Calculated properties

formula	symmetry	system	theory	remark	result	observed
Ba-Mg-Au-Zn compound BaMgAu2Zn	No. 5	-	r²SCAN	-	theoretical VBM–CBM gap 0.0 eV	-
Ba1 Fe1 H1 O2	No. 123	120° spiral magnetic order	HSE	-	maximum spin magnetic moment on a single atom 4.080 Bohr magnetons	-
V-Co-Ga compound VCo4Ga3	No. 63	under an applied pressure of 10 GPa	PBEsol+DMFT	-	largest persistent d-electron local moment in the paramagnet 0.315 Bohr magnetons; max. d-shell μ_inst 1.783 Bohr magnetons; mass enhancement m*/m 1.579	-
gadolinium lithium sulfide (GdLiS2)	No. 166	lattice fixed to that of GdInS2	r²SCAN	-	magnetic moment per atom 1.8 μB/atom	-
lanthanum ruthenium germanide (La3Ru2Ge3)	No. 12	(010)-plane biaxial strain: -2%	r²SCAN	-	atomic volume 23 Å³ per atom	-
Mg1 Mn1 S1 Te1	No. 123	-	vdW-DF-cx	not the ground state	electronic density of states near the Fermi level (within about 0.2 eV) 0.303 states/eV per atom; Fermi-surface average of vF 4.112 10⁵ m/s; degree of spin polarisation around EF -33.83 %; maximum spin magnetic moment on a single atom 4.144 Bohr magnetons	-
Mg3OSe2	Immm	-	MS0	-	photon energy at which the absorption coefficient reaches 10 μm⁻¹ 4.267 eV; spectral reflectance at 589 nm 17.37 %; 589 nm refractive index 2.429; extinction coefficient k at 589 nm 0.008; 193 nm refractive index 2.917; extinction coefficient k at 193 nm 1.682	-
zirconium oxide (Zr27O49)	No. 156	(11-20)-plane biaxial strain: +0.8%	HSE	-	theoretical VBM–CBM gap 0.4 eV	-
S1 Sb2 Se2	No. 160	-	LDA	-	CBM effective mass 0.22 m_e	-
S1 Se7 Ti1 V3	No. 6	lattice fixed to that of TiMo3SSe7	r2SCAN+D3(BJ)	-	electronic density of states near the Fermi level (within about 0.4 eV) 0.278 states/eV per atom; degree of spin polarisation around EF 61.98 %; maximum spin magnetic moment on a single atom 1.120 Bohr magnetons	-
N-niobia	-	(001)-plane biaxial strain: -3.6%, cell clamped out of plane	r²SCAN	doubtful: the cell isn't fully relaxed	theoretical VBM–CBM gap 2.4 eV	unstrained Nb2O5 (phase not stated): band gap = 3.4 eV (approximate)
Ge3Si4C3	Cm	-	r²SCAN	-	a-axis length 18.37 Å; unit-cell edge length b 3.350 Å; lattice constant c 4.805 Å; density 4.258 g/cm³; average nearest-neighbour interatomic distance 2.014 Å; β (conventional cell) 105.0 degrees	-